With MACE-MPA-0 (machine-learned potential), we obtain for CdPbOCl₂ (space group P2₁/c) a volume of 24.3 Å³/atom.
Calculations on Br_I (site 3 of 3) in LuSbI₆ (space group C2) (substitution level 1/24) with r²SCAN+D3(BJ) yield a substitution energy of -0.43 eV.
Calculations on In4AlP4As (space group I-4m2) with r2SCAN (remark: without LO-TO splitting) yield a highest zone-center phonon of 408 cm-1.
Calculations on a two-dimensional structure of SnZrSSe₃ (space group Pm) (N = 2 layers) with LDA yield an electron effective mass of 0.54 m_e.
With PBEsol, we obtain for the (110) surface of TiPdZnAl (space group F-43m) (4.4 Å film) a surface energy of 1.62 J/m2.
With r²SCAN+rVV10, we obtain for Ga₂Sc₄Ge₃O₁₅ (space group Cc) (remark: doubtful) a hole mass (harmonic mean over directions) of 3.489 m_e.
With r2SCAN, we obtain for MgK₂GeSe₄ (space group I4̄2m) a volume of 27.1 Å³/atom.
Calculations on the (110) facet of Al₃Ag₄ (space group C2/m) (film thickness 8.3 Å) with r2SCAN (remark: doubtful) yield a density of states within about 0.2 eV of the Fermi level of 0.271 states/eV per atom.
Calculations on the (010) facet of Sc₃P₂ (space group Pnma) (film thickness 5.6 Å) with r2SCAN yield a surface energy of 1.73 J/m2.
Calculations on a two-dimensional structure of PbInClI₂ (space group Cmcm) (layer count 1) with rVV10 yield a calculated band gap of 1.95 eV.
Calculations on CdTl₂GeS₄ (space group I4̄2m) with PBEsol yield a formation energy of -0.45 eV/atom.
With optB86b-vdW, we obtain for a two-dimensional structure of SnSSe (space group C2/m) (N = 2 layers) an electron affinity of 5.38 eV.
With HSE12, we obtain for neutral Baᵢ in AgRh₃Ba₈ (space group R3̄m) (calculated in a cell of 24 atoms) a density of states within about 0.4 eV of the Fermi level of 0.530 states/eV per atom.
With r²SCAN+rVV10, we obtain for Co_Ni in delta-Ni₂Al₃ (space group P3̄m1) (substitution level 1/18) a density of states within about 0.4 eV of the Fermi level of 0.278 states/eV per atom.
Calculations on Sb_W (site 3 of 3) in W₃TaS₄Se₄ (space group Pm) (substitution level 1/6) with PET-OMAD-S (machine-learned potential) (remark: doubtful: it includes the strain energy of another functional's geometry) yield a substitution energy of 4.63 eV.
Calculations on CsNa2Li3Bi2 (space group P3m1) with PET-MAD-S 1.6+D3(BJ) (machine-learned potential) yield a shear modulus (Hill average) of 8.08 GPa, a Young's modulus (Hill average) of 20.42 GPa, an elastic constant C11 of 35.15 GPa, an elastic constant C12 of 9.77 GPa, an elastic constant C13 of 2.37 GPa and an elastic constant C33 of 31.71 GPa.